Task: estimate the DFT-r2SCAN result for Pr<sub>3</sub>AsS<sub>5</sub>Cl<sub>2</sub> (Cc).
Answer: n(Pr 5d) per atom summed over filled states 1.7, n(As 4s) per atom summed over filled states 1.7, occupied As 4s band center relative to the valence band maximum -10.23 eV, n(As 4p) per atom summed over filled states 2.7, n(S 3p) per atom summed over filled states 4.6 and occupied S 3p band center relative to the valence band maximum -1.80 eV

Q: What does DFT-r2SCAN give for Ga<sub>8</sub>Ag<sub>2</sub>Cu (Immm)?
A: The n(Ga 4p) per atom summed over filled states is 2.0 and the normalized first moment of the occupied Ga 4p projected density of states about E<sub>F</sub> is -3.88 eV.